Computed values

r2SCAN meta-GGA run on rhombohedral ZnInF6 in R-3, no. 148 finished: cell parameter a = 5.166 Å, c-axis lattice parameter = 13.89 Å, ρ = 4.566 g/cm³, mean nearest-neighbour distance = 1.948 Å, separation of the closest pair of atoms = 1.931 Å
r2SCAN meta-GGA run on 4H-Ge in P63/mmc, no. 194, substitutional Mo (Mo_{Ge}) (site 2 of 2), sublattice concentration 1/32 finished: cell parameter a = 4.013 Å, c-axis lattice parameter = 13.18 Å, doped-site bond distance d_avg, averaged over the 4 nearest neighbours = 2.493 Å, volume change per atom = 0.786 %